{"compound": "C-type yttrium(III) oxide", "system": "aluminum on the yttrium site paired with nitrogen on the oxygen site, charge -1, C1 symmetry, atom: the defect's N, with 1 Al and 3 Y as neighbours", "method": "r2SCAN meta-GGA", "largest principal self-force constant with all other atoms frozen [eV/Å²]": 16.3, "on-site force constant along the intermediate principal axis (all other atoms fixed) [eV/Å²]": 10.2, "on-site force constant along the softest direction (all other atoms fixed) [eV/Å²]": 9.01}
{"compound": "cubic NiSi2 (nickel disilicide)", "space_group": "No. 225", "system": "hydrogen diffusing interstitially", "method": "PBEsol on rescaled r2SCAN geometries", "remark": "not checked against measurements; reaching this path from the most stable site may cost more", "activation barrier for 3D migration neglecting zero-point vibrational energy [eV]": 0.37, "ZPE-corrected 3D migration barrier (ZPE from r2SCAN) [eV]": 0.37}